{"formula": "Heusler LuCu2In", "sg": "Fm-3m", "case": "(110) surface, 4.6 Å film", "xc": "DFT-PBEsol", "density of states N(E) averaged over approximately EF ± 0.2 eV [states/eV per atom]": 0.499}
{"formula": "Zn₂AuNi₂Ti", "sg": "P4mm", "case": "(110)-oriented surface, 8.4 Å film", "xc": "revPBE", "density of states N(E) averaged over approximately EF ± 0.2 eV [states/eV per atom]": 0.714, "maximum local spin moment [μB]": 0.008}
{"formula": "Zn₂CuIrLu₄", "sg": "R3̄m", "xc": "vdW-DF2", "remark": "doubtful", "density of states N(E) averaged over approximately EF ± 0.2 eV [states/eV per atom]": 0.452}
{"formula": "CdSe", "sg": "Fm-3m", "case": "(001) surface, 8.6 Å film", "xc": "DFT-PBEsol", "density of states N(E) averaged over approximately EF ± 0.2 eV [states/eV per atom]": 0.203}
{"formula": "Ti", "sg": "P6/mmm", "case": "(10-10) surface, 14.5 Å film", "xc": "DFT-PBEsol", "density of states N(E) averaged over approximately EF ± 0.2 eV [states/eV per atom]": 1.223}
{"formula": "NbTaC₂", "case": "(110) thin film, about 11 Å thick ({100} on the underlying cubic axes), with W for the outermost Nb", "xc": "PW91", "remark": "doubtful", "density of states N(E) averaged over approximately EF ± 0.2 eV [states/eV per atom]": 0.354}
{"formula": "pyrite-type iridium oxide", "case": "(001)-oriented surface, 7.3 Å film", "xc": "DFT (r2SCAN)", "density of states N(E) averaged over approximately EF ± 0.2 eV [states/eV per atom]": 0.694}
{"formula": "GdYGe2", "sg": "Amm2", "case": "(010) surface, 4.3 Å film", "xc": "DFT (r2SCAN)", "remark": "doubtful", "density of states N(E) averaged over approximately EF ± 0.2 eV [states/eV per atom]": 0.445, "spin polarization ratio near the Fermi energy [%]": 8.57}
{"formula": "α-thorium disilicide", "case": "(110)-oriented surface, 4.3 Å film", "xc": "DFT (r2SCAN)", "density of states N(E) averaged over approximately EF ± 0.2 eV [states/eV per atom]": 0.521}
{"formula": "Ni₂Co", "sg": "P3̄m1", "case": "(0001)-oriented surface, 12.0 Å film", "xc": "DFT (LDA)", "density of states N(E) averaged over approximately EF ± 0.2 eV [states/eV per atom]": 1.266, "spin polarization ratio near the Fermi energy [%]": -73.53, "maximum local spin moment [μB]": 1.581}
{"formula": "VNbO4", "sg": "I-4m2", "case": "(100) surface, 3.9 Å film", "xc": "RPBE", "density of states N(E) averaged over approximately EF ± 0.2 eV [states/eV per atom]": 0.407, "spin polarization ratio near the Fermi energy [%]": 74.25, "maximum local spin moment [μB]": 1.476}
{"formula": "iron rhodium (FeRh)", "case": "(110) thin film, about 8 Å thick, with Mg for the outermost Fe", "xc": "DFT-PBE", "density of states N(E) averaged over approximately EF ± 0.2 eV [states/eV per atom]": 0.635, "spin polarization ratio near the Fermi energy [%]": -10.79, "maximum local spin moment [μB]": 3.298}
{"formula": "NiFeB", "sg": "Fmmm", "case": "(110)-oriented surface, 5.3 Å film", "xc": "DFT-PBEsol", "density of states N(E) averaged over approximately EF ± 0.2 eV [states/eV per atom]": 0.766, "spin polarization ratio near the Fermi energy [%]": -36.46, "maximum local spin moment [μB]": 2.770}
{"formula": "ZrHfH₄", "sg": "C2/m", "case": "(010)-oriented surface, 5.3 Å film", "xc": "r2SCAN+rVV10", "density of states N(E) averaged over approximately EF ± 0.2 eV [states/eV per atom]": 0.316}
{"formula": "NbTaCN", "sg": "Imm2", "case": "(100)-oriented surface, 4.5 Å film", "xc": "DFT-PBE", "density of states N(E) averaged over approximately EF ± 0.2 eV [states/eV per atom]": 0.750}
{"formula": "NbGe2", "sg": "P6222", "case": "(0001) surface, 6.8 Å film", "xc": "PBE+rVV10L", "density of states N(E) averaged over approximately EF ± 0.2 eV [states/eV per atom]": 1.014}
{"formula": "AuIn2", "sg": "Fm-3m", "case": "(111) surface, 7.5 Å film", "xc": "DFT-PBEsol", "density of states N(E) averaged over approximately EF ± 0.2 eV [states/eV per atom]": 0.430}
{"formula": "Cu₂Pt", "sg": "Immm", "case": "(110)-oriented surface, 10.9 Å film", "xc": "DFT-PBE", "density of states N(E) averaged over approximately EF ± 0.2 eV [states/eV per atom]": 0.417}
{"formula": "Al₃Ru₂", "case": "(001) thin film, about 7 Å thick, with Ni for the outermost Al", "xc": "DFT-PBE", "density of states N(E) averaged over approximately EF ± 0.2 eV [states/eV per atom]": 1.546, "spin polarization ratio near the Fermi energy [%]": -29.61, "maximum local spin moment [μB]": 0.627}
{"formula": "platinum (Pt)", "case": "(111)-oriented surface, 11.4 Å film", "xc": "DFT-PBE", "density of states N(E) averaged over approximately EF ± 0.2 eV [states/eV per atom]": 1.988}
{"formula": "FePTe₃", "sg": "C2/m", "case": "two-dimensional crystal, 2 layers", "xc": "rev-vdW-DF2", "remark": "doubtful: the average over energy may be far from the value at the Fermi level itself, and can even change the other way", "density of states N(E) averaged over approximately EF ± 0.2 eV [states/eV per atom]": 0.459}
{"formula": "niobium diselenide (NbSe₂)", "sg": "P6₃/mmc", "case": "two-dimensional crystal, 2 layers", "xc": "DFT-PBE", "density of states N(E) averaged over approximately EF ± 0.2 eV [states/eV per atom]": 0.853}
{"formula": "cupric oxide (CuO)", "sg": "P4₂/mmc", "case": "(101)-oriented surface, 5.1 Å film", "xc": "WC", "density of states N(E) averaged over approximately EF ± 0.2 eV [states/eV per atom]": 0.709}
{"formula": "hcp rhenium", "sg": "P6₃/mmc", "case": "(112̄0)-oriented surface, 8.3 Å film", "xc": "DFT (LDA)", "density of states N(E) averaged over approximately EF ± 0.2 eV [states/eV per atom]": 0.797}
{"formula": "titanium monosilicide (TiSi)", "sg": "Cmmm", "case": "(010)-oriented surface, 10.3 Å film", "xc": "SCAN", "density of states N(E) averaged over approximately EF ± 0.2 eV [states/eV per atom]": 0.619}
{"formula": "ZnZrHf", "case": "(110) thin film, about 9 Å thick", "xc": "DFT-PBE", "density of states N(E) averaged over approximately EF ± 0.2 eV [states/eV per atom]": 1.043}
{"formula": "YTe3", "sg": "Cmcm", "case": "sheet, 2 layers", "xc": "PBE+D3(BJ)", "remark": "doubtful", "density of states N(E) averaged over approximately EF ± 0.2 eV [states/eV per atom]": 0.241}
{"formula": "AgSe", "sg": "F4̄3m", "case": "(110)-oriented surface, 10.5 Å film", "xc": "r2SCAN+D3(BJ)", "density of states N(E) averaged over approximately EF ± 0.2 eV [states/eV per atom]": 0.834}
{"formula": "InAg₃", "sg": "P3̄m1", "case": "(101̄0)-oriented surface, 5.2 Å film", "xc": "DFT (LDA)", "remark": "doubtful", "density of states N(E) averaged over approximately EF ± 0.2 eV [states/eV per atom]": 0.341}
{"formula": "FeNi", "case": "(101) thin film, about 8 Å thick, with Ru for the outermost Fe", "xc": "WC", "density of states N(E) averaged over approximately EF ± 0.2 eV [states/eV per atom]": 1.207, "spin polarization ratio near the Fermi energy [%]": -9.03, "maximum local spin moment [μB]": 2.643}
{"formula": "NiPtSi₂", "sg": "Pmc2₁", "case": "(010)-oriented surface, 22.9 Å film", "xc": "DFT (r2SCAN)", "density of states N(E) averaged over approximately EF ± 0.2 eV [states/eV per atom]": 0.361}
{"formula": "NiAs-type chromium antimonide", "case": "(101̄0)-oriented surface, 3.5 Å film", "xc": "DFT-PBE", "density of states N(E) averaged over approximately EF ± 0.2 eV [states/eV per atom]": 1.032, "spin polarization ratio near the Fermi energy [%]": 20.63, "maximum local spin moment [μB]": 3.158}